Simulation summary

Calculations on AgCuCdSiTe4 (I-4) with r²SCAN's bands fitted to HSE06's (with spin-orbit coupling) yield a HSE06+SOC band gap of the bands used of 0.92 eV.